Calculated properties

the dissociative attachment process e + TiF2Cl → F⁻ + TiFCl in the gas phase was studied in B2GP-PLYP-D3(BJ)//ωB97X-D3(BJ) (remark: not checked against measurements), where its thermodynamic threshold energy at 0 K equals 2.86 eV.
the gas-phase ion-pair formation e⁻ + CuCp(C2Me2) → CuCp⁻ + MeC≡CMe⁺ + e⁻ (C2Me2: 2-butyne) was studied in r2SCAN-D4//ωB97X-D3(BJ) (remark: not checked against measurements; a structure keeps a stray imaginary mode), where its thermodynamic threshold energy at 0 K equals 10.06 eV.
the gas-phase ion-pair process e⁻ + CF3CH2 → CF3⁺ + CH2⁻ + e⁻ (parent molecule: 2,2,2-trifluoroethyl radical) was studied in ωB97M-V//ωB97X-D3(BJ) (remark: not checked against measurements), where its thermodynamic threshold energy at 0 K equals 12.90 eV.
Within r2SCAN-D4//ωB97X-D3(BJ), the gas-phase ion-pair formation e⁻ + C2F5COF → C2F5⁺ + FCO⁻ (much stretched) + e⁻ (parent molecule: pentafluoropropionyl fluoride) (remark: not checked against measurements) is found to have a thermodynamic threshold energy at 0 K of 10.62 eV.